First-principles data

According to r2SCAN, a dilute Si solute in Zr3AlN [Cmcm] (remark: it replaces Al) has a heat of solution at saturation of 0.15 eV and a change of volume of -4.2 Å³ per solute atom.

At the r2SCAN level, a dilute Mn solute in NbCoAs [Pnma] (remark: it replaces Nb) shows a heat of solution at saturation of 0.11 eV, a change of volume of -2.0 Å³ per solute atom and a solute moment of 3.8 μB.

At the r2SCAN level, iridium dissolved at low concentration in orthorhombic TaNiB$_2$ (tantalum nickel boride) [Pnma] (remark: it replaces Ni) shows a heat of solution at saturation of 0.90 eV and a change of volume of 6.1 Å³ per solute atom.

At the r2SCAN level, antimony dissolved at low concentration in orthorhombic Pt$_3$Si (remark: it replaces Si) shows a heat of solution at saturation of 0.73 eV and a change of volume of 9.7 Å³ per solute atom.

According to r2SCAN, copper dissolved at low concentration in cubic Ir$_3$Ge$_7$ (iridium germanide) [Im$\bar{3}$m] (remark: it replaces Ge) has a heat of solution at saturation of -0.11 eV and a change of volume of -1.4 Å³ per solute atom.

According to r2SCAN, indium dissolved at low concentration in tetragonal Sr$_2$RhO$_4$ (strontium rhodium oxide) [I4$_1$/acd] (remark: it replaces Rh) has a heat of solution at saturation of 0.97 eV and a change of volume of 9.2 Å³ per solute atom.

According to r2SCAN, a dilute O solute on C's site in V8C7 [P4332] has a heat of solution at saturation of 1.19 eV and a change of volume of 0.1 Å³ per solute atom.

At the r2SCAN level, antimony dissolved at low concentration in cubic Ti$_2$C (remark: it replaces Ti) shows a heat of solution at saturation of 4.96 eV and a change of volume of 2.3 Å³ per solute atom.

According to r2SCAN, copper dissolved at low concentration in MAX-phase V$_2$GaC (remark: it replaces Ga) has a heat of solution at saturation of 0.24 eV and a change of volume of -1.3 Å³ per solute atom.

According to r2SCAN, a dilute Y solute in Ta2Ge [Pnma] (remark: it replaces Ta) has a heat of solution at saturation of 0.66 eV and a change of volume of 8.7 Å³ per solute atom.

At the r2SCAN level, a dilute Ir solute in YMg2Cu9 [P63/mmc] (remark: it replaces Cu) shows a heat of solution at saturation of 0.10 eV and a change of volume of 3.2 Å³ per solute atom.

At the r2SCAN level, copper dissolved at low concentration in hexagonal intermetallic NbMn$_2$ [P6$_3$/mmc] (remark: it replaces Mn) shows a heat of solution at saturation of 0.37 eV and a change of volume of -1.6 Å³ per solute atom.